Simulation summary

At the SevenNet-l3i5 (machine-learned potential) level, MAX-phase Ta2GaC ((0001) plane strained biaxially by +2.4%, remaining dimensions unchanged) (remark: without LO-TO splitting) shows a top optical phonon of 567 cm⁻¹.
At the GGA-PBEsol level, YIn (Cmcm, orthorhombic) (remark: without LO-TO splitting) shows a top optical phonon of 172 cm⁻¹.
At the GGA-PBEsol level, La2AgCuSi2 (P-6m2, hexagonal) (remark: without LO-TO splitting) shows a top optical phonon of 301 cm⁻¹.
According to GGA-PBEsol, CsBrF2 (R-3m, rhombohedral) ((0001) plane strained biaxially by +1.5%, remaining dimensions unchanged) (remark: without LO-TO splitting) has a top optical phonon of 448 cm⁻¹.
According to MACE-MPA-0 (machine-learned potential), Ta2WSiC4 (P3m1, trigonal) ((0001) plane strained biaxially by +1.6%, remaining dimensions unchanged) (remark: without LO-TO splitting) has a top optical phonon of 576 cm⁻¹.
According to r²SCAN, Co2PtNiAlSi (I2_12_12_1, orthorhombic) ((100) plane strained biaxially by -1%) (remark: without LO-TO splitting) has a top optical phonon of 439 cm⁻¹.
At the GGA-PBEsol level, BeAg2SnS4 (I-42m) (remark: without LO-TO splitting) shows a top optical phonon of 556 cm⁻¹.
At the r²SCAN level, hcp Fe (P6_3/mmc, hexagonal) (remark: without LO-TO splitting) shows a top optical phonon of 338 cm⁻¹.
At the r²SCAN level, Ca2Co3Cu (R-3m) (remark: without LO-TO splitting) shows a top optical phonon of 236 cm⁻¹.
At the r²SCAN level, Fe3PdN (Pm-3m) (remark: without LO-TO splitting) shows a top optical phonon of 681 cm⁻¹.
According to GGA-PBEsol, AlO (I4/mmm, tetragonal) (remark: without LO-TO splitting) has a top optical phonon of 657 cm⁻¹.
According to r²SCAN, Mg3BN3 (P4/mmm, tetragonal) (at a pressure of 5 GPa) (remark: without LO-TO splitting) has a top optical phonon of 1805 cm⁻¹.
According to GGA-PBEsol, HfNbO4 (I-4m2, tetragonal) (remark: without LO-TO splitting) has a top optical phonon of 606 cm⁻¹.
According to GGA-PBEsol, SnGeSi4 (P3m1) (+1.6% uniaxial strain along [0001]) (remark: without LO-TO splitting) has a top optical phonon of 468 cm⁻¹.
At the HSE level, Pb2HfTiO6 (Imm2) (remark: without LO-TO splitting) shows a top optical phonon of 808 cm⁻¹.
According to GGA-PBEsol, Y3CuNi2 (P4/mmm, tetragonal) (remark: without LO-TO splitting) has a top optical phonon of 178 cm⁻¹.
At the r²SCAN level, GaAlAsSb (Pmc21) (+1% biaxial strain in the (100) plane, other dimensions held) (remark: without LO-TO splitting) shows a top optical phonon of 343 cm⁻¹.
At the r²SCAN level, CsC2O2 (C2/m, monoclinic) (remark: without LO-TO splitting) shows a top optical phonon of 1789 cm⁻¹.
At the r2SCAN+D3(BJ) level, C2BrNO (P-1, triclinic) (at a pressure of 1.5 GPa) (remark: without LO-TO splitting) shows a top optical phonon of 2295 cm⁻¹.
According to r²SCAN, GaAl2P2As (P3m1, trigonal) (-1% strain applied along the [11-20] axis) (remark: without LO-TO splitting) has a top optical phonon of 442 cm⁻¹.
According to r²SCAN, ordered Ba0.5Ca0.5Ag2S2 (C2/m, monoclinic) (remark: without LO-TO splitting) has a top optical phonon of 275 cm⁻¹.
According to GGA-PBEsol, HfAu4Zn (Cmmm, orthorhombic) (remark: without LO-TO splitting) has a top optical phonon of 157 cm⁻¹.
At the HSE level, La2InFeO6 (R-3) (remark: not the ground state; without LO-TO splitting) shows a top optical phonon of 678 cm⁻¹.
According to GGA-PBEsol, MgPb2SnS4 (C2/m, monoclinic) (remark: without LO-TO splitting) has a top optical phonon of 244 cm⁻¹.